Simulation summary

## intermetallic VCo4Al5(110) in P4/mmm, #123, 5.9 Å thick layer
r²SCAN+rVV10 results
remark: doubtful
work function Φ: 4.8 eV

## intermetallic Mg3Ru2PtSn3(10-10) in P-62m, #189, 19.4 Å thick layer
PBEsol results
work function Φ: 4.2 eV

## W3GeSi5 in I4mm, (110) surface, 4.6 Å film
PBEsol results
work function Φ: 4.5 eV

## ScZrRuIn in P4mm, (110) surface, 9.1 Å film
PBEsol results
work function Φ: 4.1 eV

## intermetallic BaAg3Sn(100) in I4mm, #107, 5.0 Å thick layer
r2SCAN results
work function Φ: 3.3 eV

## intermetallic VGa3(100) in I4/mmm, #139, 7.4 Å thick layer
WC results
work function Φ: 4.5 eV

## half-Heusler LuPtSb(110) in F-43m, #216, 6.8 Å thick layer
PBEsol results
work function Φ: 4.0 eV

## Sc2PdCu2, (110) film, about 12 Å thick (on the ordered crystal's own axes), with Ni for the outermost Cu
PBEsol results
work function Φ: 3.6 eV

## intermetallic FePt2Zn(110) in P4/mmm, #123, 5.9 Å thick layer
rVV10+SOC results
work function Φ: 5.1 eV

## Cu2SnP2 in P-3m1, (10-11) surface, 11.8 Å film
LDA results
work function Φ: 4.9 eV

## Sb4Se3Te3, point defect Vac_Sb[0] (site 1 of 4) in a sheet, cell size N_atoms = 20
r²SCAN+D4 results
remark: doubtful
work function Φ: 4.6 eV

## Zr3RhNi2Ga3 in P-62m, (10-10) surface, 17.9 Å film
r²SCAN+rVV10 results
work function Φ: 4.1 eV

## intermetallic V3Mo2(11-20) in R-3m, #166, 4.2 Å thick layer
PBEsol results
work function Φ: 4.6 eV

## intermetallic AgIn, (100) thin film, roughly 13 angstroms thick, using the ordered phase's crystallographic axes, outermost indium atoms replaced by bismuth
HSE12s results
work function Φ: 4.2 eV

## intermetallic Ir2CuAl4(0001) in R-3m, #166, 13.3 Å thick layer
HISS+SOC results
work function Φ: 4.0 eV

## intermetallic Ta4FeZn(101) in P4/mcc, #124, 7.8 Å thick layer
r2SCAN results
work function Φ: 4.4 eV